First-principles data

trigonal In₅GaP₄As₂ (P3m1), As_P⁰ center (site 2 of 4), relative to the pure elements, supercell of 36 atoms by r2SCAN meta-GGA -> defect formation energy 0.00 eV
LaPdGe2Si (I4mm), (100) surface, 4.4 Å film by HSE12s -> work function 4.29 eV